First-principles data

With MACE-MPA-0 (machine-learned potential), we obtain for Al₃AuIn₃Ge₂ in No. 189 (+2.4% biaxial strain parallel to (10-10)) an energy relative to the unstrained cell of 3.625 meV/atom and a mean in-plane stress, positive in tension of 1.163 GPa. With PBEsol+D3(BJ)-ATM, we obtain for delafossite CuLaO₂ (+1.6% biaxial strain parallel to (10-10)) an energy relative to the unstrained cell of 5.322 meV/atom and a mean in-plane stress, positive in tension of 3.033 GPa. With SevenNet-0 (machine-learned potential), we obtain for InAl7As7P in Cm (-1.5% biaxial strain in the (100) plane) an energy relative to the unstrained cell of 4.560 meV/atom and a mean in-plane stress, positive in tension of -2.080 GPa. Calculations on TaLaBa₂O₆ in No. 14 ([001]–[010] shear strain: +2.25%) with MACE-MPA-0 (machine-learned potential) yield an energy relative to the unstrained cell of 0.904 meV/atom and a shear stress of 0.764 GPa. Calculations on SiTe in No. 5 (uniaxial ε_[100] = +1%, ε⊥ = 0) with rVV10 yield an energy relative to the unstrained cell of 0.376 meV/atom and a uniaxial stress, positive in tension of 0.367 GPa. With r2SCAN+D3(BJ), we obtain for Au₂PdF₅ in No. 12 (uniaxial strain ε = +2% along [100]) an energy relative to the unstrained cell of 2.205 meV/atom and a uniaxial stress, positive in tension of 2.471 GPa. Calculations on Co₅Y₂P₂ in No. 123 (+3% (001) biaxial strain, out-of-plane dimension fixed) with SevenNet-0 (machine-learned potential) yield an energy relative to the unstrained cell of 1.275 meV/atom and a mean in-plane stress, positive in tension of 1.501 GPa. Calculations on Ga₆InP₃As₄ in No. 160 (+3% biaxial strain parallel to (0001)) with GFN1-xTB (tight binding) yield an energy relative to the unstrained cell of 16.14 meV/atom and a mean in-plane stress, positive in tension of 3.504 GPa. Calculations on brownmillerite-type In₂Sr₂O₅ (+1.6% (100) biaxial strain, out-of-plane dimension fixed) with GGA-PBEsol yield an energy relative to the unstrained cell of 5.311 meV/atom and a mean in-plane stress, positive in tension of 3.611 GPa. Calculations on SnTl₂Cl₆ in No. 225 (-1.5% biaxial strain parallel to (001)) with GGA-PBEsol yield an energy relative to the unstrained cell of 1.275 meV/atom and a mean in-plane stress, positive in tension of -0.464 GPa. With MACE-MPA-0 (machine-learned potential), we obtain for Co₃V in No. 194 (-1% biaxial strain parallel to (10-10)) an energy relative to the unstrained cell of 3.001 meV/atom and a mean in-plane stress, positive in tension of -4.485 GPa. With r²SCAN, we obtain for Cu4Hg2SnGeSe8 in Amm2 (+2.25% shear strain between [010] and [100]) an energy relative to the unstrained cell of 0.452 meV/atom and a shear stress of 0.295 GPa.